crystal, system, theory, remark, shortest adsorbate–surface F–Rh distance [Å], largest F(adsorbate)–Rh(surface) bond distance [Å], height z (z = 0 at the top heavy atom of the adsorbate-free surface) [Å]
Rh(111) (clean surface), "F atom (bonded to 3 Rh of the surface; one of 2 alike) of reacted XeF2 (split into Xe (on Rh) and 2 × F (on Rh)), coverage 1.01 per nm²", r²SCAN+rVV10, other products may be lower, 2.22, 2.24, 1.6